DFT results

rev-vdW-DF2 gives N2H4* + O* → NH2NH* + OH* on Ru(0001) predosed to 5.9 O per nm² (1.02 nm² of surface per periodic cell) (remark: this method missed its lab check on clean surfaces' barriers; a lower minimum lies just before the saddle) an activation barrier from reactants adsorbed at infinite separation of 0.27 eV.

r2SCAN+rVV10//rev-vdW-DF2 gives SiH4* + F* → SiH3* + HF* on Mo(110) predosed to 10.7 F per nm² (1.12 nm² of surface per periodic cell) (remark: the same calculation in rev-vdW-DF2 missed its lab check on clean surfaces' barriers; the layer rearranges into a higher form than its reference, and a lower one may exist; an adsorbed state may be short-lived; it may split as it lands; the layer has a lower arrangement that the search missed; the barrier may be too high, as the path starts above the reactants' lowest state; only an estimate, as no saddle converged) an activation barrier from reactants adsorbed at infinite separation of 1.93 eV.